Calculated properties

formula; space group; case; theory; remark; result
baddeleyite-type HfO2; -; Tc on Hf's site, net spin 0 μB at charge -3 and 1 μB at charge -4, in a metastable form at charge -3; HISS; "one charge is never the lowest (negative U); a lower electronic state was found; the host also self-traps holes; such values missed their lab check"; emission width at 0 K (hole capture at charge -4) 0.49 eV
diamond cubic elemental silicon; Fd3̄m, no. 227; Tiᵢ, total magnetization (μB): 3 for q = +1, 2 for q = 0; r2SCAN meta-GGA; "this level is far from its measurements; such values missed their lab check"; emission width at 0 K (hole capture at charge 0) 0.08 eV
beta-trisilicon tetranitride; -; Pd_Si, total magnetization (μB): 2 for q = -2, 1 for q = -3; DD-r²SCAN; such values missed their lab check; "emission width at 0 K (electron capture at charge -2) 0.41 eV; emission width at 0 K (hole capture at charge -3) 0.51 eV"
wurtzite gallium(III) nitride; P6₃mc, no. 186; K_Ga, total magnetization (μB): 1 for q = +1, 2 for q = 0; r2SCAN meta-GGA; "the spin is unsure; may be a broken-symmetry spin state; such values missed their lab check"; emission width at 0 K (electron capture at charge +1) 0.28 eV
α-quartz silicon dioxide; P3₂21, no. 154; Zn_Si, total magnetization (μB): 2 for q = +2, 1 for q = +1; HISS; "it has rearranged away from the named sites; the same atoms are lower as another defect; the spin is unsure; such values missed their lab check"; emission width at 0 K (electron capture at charge +2) 0.62 eV
3C-SiC; F-43m; Ni on Si's site, net spin 1 μB at charge +1 and 2 μB at charge 0; HISS; such values missed their lab check; emission width at 0 K (electron capture at charge +1) 0.36 eV
monoclinic gallia; -; Cᵢ, total magnetization (μB): 1 for q = -1, 0 for q = -2; HSE06 hybrid DFT; "the host also self-traps holes; such values missed their lab check"; emission width at 0 K (hole capture at charge -2) 0.55 eV